DFT results

We ran HSE06 on r2SCAN geometries on an In atom (bonded to 6 O; 2.67 Å from the defect) at interstitial H (charge -1; as a hydroxyl; nearest metals Zn at 2.6 Å, In at 2.7 Å, In at 2.7 Å, In at 2.7 Å and In at 2.9 Å) in amorphous InGaZnO4 (cooled at 270 K/ps) (remark: such values missed their lab check, which had only other elements; a learned potential made the glass; it may ionize in a larger cell; metals trap two of the electrons, and in HSE06 such forms are almost never as stable as charge +1) and found that its C_Q (e²qQ/h) of ¹¹⁵In is 287 MHz.